When MoWNbS6 (space group Cm) (+3% biaxial strain parallel to (010), zero out-of-plane strain) is calculated with r2SCAN+D3(BJ), the mean distance to the nearest neighbour is 2.422 Å, the shortest distance from Mo to its first shell of neighbours is 2.417 Å and the longest distance from Mo to its first shell of neighbours is 2.431 Å.
We ran PBE on WS3 (space group P4/ncc) and found that its volume is 28 Å³/atom.
We ran PBE on SnGeSi2O8 (space group C2) (ε_biax = +1.2% in the (100) plane) (remark: doubtful) and found that its hole mass (harmonic mean over directions) is 3.617 m_e.
When SnZnS3 (space group R-3) is calculated with PBE+D3(BJ), the density is 4.450 g/cm³, the mean distance to the nearest neighbour is 2.333 Å, the lattice constant a is 6.372 Å, the lattice constant c is 17.84 Å and the mean distance from the Zn site to its 3 nearest neighbours is 2.275 Å.